{"formula": "Ti3Pd7 (100) surface", "sg": "C2/m", "case": "6.9 Å thick film", "xc": "HSE06", "work function [eV]": 3.54}
{"formula": "Hf6ZnSn2", "case": "thin (10-10)-oriented layer, approximately 13 Å thick, indexed in the unit cell of the ordered structure", "xc": "HSEsol", "work function [eV]": 4.12}